Calculated properties

When a free-standing (010) slab of polar orthorhombic (Pca21) Hf0.5Zr0.5O2 with 6 cation layers (polar axis c, Hf and Zr in alternate planes, with 1 H2O taken up on each face per 27 Å² cell) is calculated with LDA on r2SCAN+rVV10 geometries (remark: the same calculation in r2SCAN+rVV10 missed its lab check), the surface energy γ (mean of both faces, relative to the crystal and free H2O at 0 K) is 0.68 J/m^2 and the binding energy per adsorbed H2O relative to the pristine film (negative for favorable binding) is -2.227 eV.

We ran RPBE//rev-vdW-DF2 on the (11-20) face of TaSi2 (space group P6422, #181) (outer planes as cut: TaSi2/Si2/Ta2/Si2 at depths of 0.0/1.1/1.2/1.3 Å) (remark: not checked against measurements) and found that its surface energy γ is 2.06 J/m^2.

When an antipolar Pbca ZrO2 (010) slab in vacuum (6 cation layers) (indexed on a 10.1 × 5.3 × 5.1 Å cell, at -3% biaxial strain, bare) is calculated with one-shot HSE06 on r2SCAN+rVV10 orbitals and geometries (remark: not checked against measurements), the surface energy γ (mean of both faces, relative to the equally strained crystal) is 1.68 J/m^2, the ΔE vs. unstrained bulk m-phase (P21/c) is 551.2 meV per cation and the energy of the equally strained parent crystal relative to the unstrained bulk monoclinic (P21/c) phase is 130.0 meV per cation.

When an antipolar Pbca HfO2 (100) slab in vacuum (6 cation layers) (indexed on a 10.0 × 5.2 × 5.0 Å cell, with 3 H2O taken up on each face per 26 Å² cell) is calculated with r2SCAN+rVV10 (remark: this method missed its lab check), the surface energy γ (mean of both faces, relative to the crystal and free H2O at 0 K) is -0.50 J/m^2 and the binding energy per adsorbed H2O relative to the pristine film (negative for favorable binding) is -1.570 eV.

When a freestanding SnO2 thin film with (100) surfaces and 4 cation layers derived from the orthorhombic α-PbO2-type structure (Pbcn) (indexed on a 4.7 × 5.7 × 5.2 Å cell, bare) is calculated with LDA on r2SCAN+rVV10 geometries (remark: not checked against measurements), the surface energy γ (mean of both faces) is 1.94 J/m^2, the ΔE vs. bulk rutile (P42/mnm) is 944.7 meV per cation, the excess energy of the underlying bulk polymorph over bulk rutile (P42/mnm) is 36.8 meV per cation and the magnitude of the vacuum-level offset between the two faces is 0.00 eV.

We ran r2SCAN+rVV10//rev-vdW-DF2 on the (10-10) face of NbSi2 (space group P6422, #181) (outer planes as cut: Nb/Si2/Si/Nb2 at depths of 0.0/0.7/1.3/2.1 Å) (remark: not checked against measurements) and found that its surface energy γ (at mid-range chemical potentials) is 2.81 J/m^2.

When a freestanding corundum-type Al2O3 (α phase, R-3c) nanosheet with (01-12) faces and a thickness of 5 cation layers (indexed on a 4.8 × 4.8 × 13.0 Å cell, bare) is calculated with PBEsol on r2SCAN+rVV10 geometries (remark: not checked against measurements), the surface energy γ (mean of both faces) is 2.23 J/m^2, the energy relative to the bulk α (corundum, R-3c) phase is 678.1 meV per cation and the magnitude of the vacuum-level offset between the two faces is 1.77 eV.

We ran LDA on r2SCAN+rVV10 geometries on the 6-cation-layer free-standing (10-10) slab of hexagonal wurtzite AlN (P63mc) (2×1 cell, with 2 NH3 taken up on each face per 31 Å² cell) (remark: not checked against measurements) and found that its surface energy γ (mean of both faces, relative to the crystal and free NH3 at 0 K) is -0.23 J/m^2, its energy relative to bulk wurtzite (P63mc) and isolated NH3 at 0 K is -37.2 meV per cation and its binding energy per adsorbed NH3 relative to the pristine film (negative for favorable binding) is -2.594 eV.

When the 2-cation-layer free-standing (0001) slab of hexagonal wurtzite ZnO (P63mc) (2×2 cell, with 2 × (F⁻ added on the positive face and H⁺ added on the negative face) per 36 Å² cell) is calculated with PBEsol on r2SCAN+rVV10 geometries (remark: not checked against measurements), the surface energy γ (mean of both faces, relative to the crystal and free HF at 0 K) is 0.30 J/m^2 and the energy relative to bulk wurtzite (P63mc) and isolated HF at 0 K is 170.1 meV per cation.

We ran r2SCAN+rVV10//rev-vdW-DF2 on the (221) face of CoSi2 (space group Fm-3m, #225) (outer planes as cut: Co/Si2/Co/Si2 at depths of 0.0/0.4/0.9/1.3 Å) (remark: not checked against measurements) and found that its surface energy γ (at mid-range chemical potentials) is 2.52 J/m^2.

When a free-standing (110) film of 4 cation layers cut from rutile (P42/mnm) TiO2 (2×1 cell, with 2 HF taken up on each face per 38 Å² cell) is calculated with one-shot HSE06 on r2SCAN+rVV10 orbitals and geometries (remark: not checked against measurements), the surface energy γ (mean of both faces, relative to the crystal and free HF at 0 K) is -0.45 J/m^2 and the binding energy per adsorbed HF relative to the pristine film (negative for favorable binding) is -1.088 eV.

We ran r2SCAN+rVV10//rev-vdW-DF2 on the (102) face of Ni2Si (space group Pnma, #62) (outer planes as cut: Ni/Ni/Si/Si at depths of 0.0/0.5/0.7/0.8 Å, axes: 5.0 × 3.7 × 7.0 Å) (remark: not checked against measurements) and found that its surface energy γ (at mid-range chemical potentials) is 2.30 J/m^2.

When the (011) face of ZrSi2 (space group Cmcm, #63) (outer planes as cut: Si/Zr/Si2/Zr at depths of 0.0/0.2/0.7/1.2 Å, axes: 3.7 × 14.8 × 3.7 Å) is calculated with optB88-vdW//rev-vdW-DF2 (remark: not checked against measurements; the surface reconstructs far from this termination), the surface energy γ is 1.96 J/m^2.

We ran PBEsol on r2SCAN+rVV10 geometries on a free-standing (0001) film of 4 cation layers cut from hexagonal (P-3m1) La2O3 (indexed on a 3.9 × 3.9 × 6.1 Å cell, bare) (remark: not checked against measurements) and found that its surface energy γ (mean of both faces) is 0.79 J/m^2, its energy relative to the bulk hexagonal (P-3m1) phase is 331.0 meV per cation and its magnitude of the vacuum-level offset between the two faces is 0.00 eV.

We ran r2SCAN+rVV10//rev-vdW-DF2 on the (211) face of NiSi2 (space group Fm-3m, #225) (remark: not checked against measurements) and found that its surface energy γ is 1.66 J/m^2.

When the (103) face of ZrAl3 (space group I4/mmm, #139) (outer planes as cut: Al/Al/Al/Al at depths of 0.0/0.4/0.8/1.2 Å, number 2 by rising energy of 2 such terminations, which differ deeper down, axes: 4.0 × 4.0 × 17.3 Å) is calculated with rev-vdW-DF2 (remark: not checked against measurements), the surface energy γ (at mid-range chemical potentials) is 1.64 J/m^2, the surface energy γ (Al-poor limit) is 1.74 J/m^2 and the surface energy γ (Al-rich limit) is 1.53 J/m^2.

When a (110)-cut slab of B1-MgO (Fm-3m) with 7 cationic layers and vacuum on both sides (bare) is calculated with r2SCAN on r2SCAN+rVV10 geometries (remark: not checked against measurements), the surface energy γ (mean of both faces) is 2.52 J/m^2, the energy relative to the bulk rock salt (Fm-3m) phase is 557.8 meV per cation and the magnitude of the vacuum-level offset between the two faces is 0.00 eV.

When the (0 1 -1 12) facet of Ru (space group P63/mmc, #194) (unreconstructed, vicinal to (0001)) is calculated with RPBE on rescaled PBEsol geometries (remark: not checked against measurements), the surface energy γ is 2.57 J/m^2.

When a free-standing fluorite (Fm-3m) CeO2(110) slab with 8 cation layers (with 2 × (O added as a peroxide) on each face per 42 Å² cell) is calculated with LDA on r2SCAN+rVV10 geometries (remark: not checked against measurements), the surface energy γ (mean of both faces, relative to the crystal and free O2 at 0 K) is 1.24 J/m^2, the energy relative to the bulk cubic (fluorite, Fm-3m) phase and free O2 at 0 K is 403.5 meV per cation, the E_ads per O bound as peroxide (vs. bare film + O2, negative if favorable) is -0.129 eV and the magnitude of the vacuum-level offset between the two faces is 0.00 eV.